First-principles data

Cu2ZnSiSe4 in I-4
functional: HSE06+D3
volume per atom: 20.5 A^3/atom

FeSc6Te2 (10-10) surface in P-62m
functional: r²SCAN
remark: on (10−10), next to Sc
energy barrier for CH4 dissociation from the molecularly adsorbed state (r²SCAN): 0.65 eV
r2SCAN activation energy for CH4 dissociation from the gas phase: 0.517 eV
DFT-r2SCAN energy of side-by-side CH4 dissociation products: -1.50 eV
transition-state energy ETS for dissociative adsorption of CH4 (r²SCAN): 0.52 eV

TiNiSi-type GeMnNi
functional: r²SCAN
shear elastic modulus: 53 GPa
Young's modulus E: 138 GPa

Cu2K2SnTe4 in Fmm2
functional: HSE
volume per atom: 30.3 A^3/atom

IK3Se in Pnma
functional: HSE
calculated bandgap: 2.66 eV

Y3InSe6 in Cmc21
functional: TASK
calculated Eg^dir − Eg (TASK): 0.27 eV

AsO5Ta in Pnma
functional: r²SCAN
formation energy from the elements: -2.22 eV atom⁻¹

B2 LuZn in Pm-3m
functional: r²SCAN
bulk elastic modulus: 75 GPa

Ni15Si24Zn in P3m1
functional: r²SCAN
shear elastic modulus: 71 GPa
Young's modulus E: 187 GPa

Ba2GeO4 in Pna2_1
functional: r²SCAN
bulk elastic modulus: 66 GPa

BiCsF6 in R-3
functional: HSE
calculated direct gap Eg^dir: 5.56 eV

TiAl2 in P63/mmc, elements: metals
functional: r²SCAN
energy cost of the most favourable interchange of two atoms of different species: 2.05 eV

Ag2BeSnTe4 in I-4
functional: r2SCAN+rVV10
shear elastic modulus: 17 GPa
Young's modulus E: 47 GPa

BeTe3Zn2 in Cc
functional: r2SCAN+rVV10
calculated bandgap: 2.34 eV

ErGaRh in Pnma
functional: r²SCAN
formation energy from the elements: -0.98 eV atom⁻¹

MoO4Sn in I4_1md
functional: r²SCAN
crystal elongation from the Wulff construction: 1.02
degree of flatness of the equilibrium particle shape: 1
area fraction of the dominant facet family in the Wulff shape: 62 %
area-weighted mean surface energy from the Wulff construction: 0.865 J/m^2
formation energy E_f of 5 nm NPs: -1.833 eV atom⁻¹